DFT results

LAK on r2SCAN geometries predicts that an O atom (bonded to 1 In and 3 Zn; 3.55 Å from the defect) at an O vacancy (charge 0; the missing O was bonded to 1 In, 1 Ga and 1 Zn; nearest metals In at 1.6 Å, Ga at 1.7 Å, Zn at 2.2 Å, Zn at 3.0 Å and Ga at 3.6 Å) in InGaZnO4 (amorphous) (remark: such values missed their lab check; a learned potential made the glass; the sign means little, as η is near 1) has a ¹⁷O QCC (C_Q) of -1.01 MHz.